{"formula": "palmierite-type Sr3P2O8", "xc": "DFT-r2SCAN", "average Bader volume of Sr [Å^3]": 15.9, "average Bader volume of P [Å^3]": 2.7, "average Bader volume of O [Å^3]": 14.1}
{"formula": "Ca6AgAu2 intermetallic", "sg": "No. 71", "xc": "DFT-r2SCAN", "average Bader volume of Ca [Å^3]": 19.8, "average Bader volume of Ag [Å^3]": 57.0, "average Bader volume of Au [Å^3]": 48.6}